Computed values

With PET-OMat, we obtain for ThTcCo in Imma (temperature: 1200) a max(α$_{a}$, α$_{b}$, α$_{c}$) − min(α$_{a}$, α$_{b}$, α$_{c}$) for 300–1200 K (MD, universal ML potential) of 14.8 10⁻⁶/K.